## Co2AgAl [P3m1], (11-20) surface, 6.7 Å film
DFT-PBEsol results
magnetic moment per atom: 0.8 μB/atom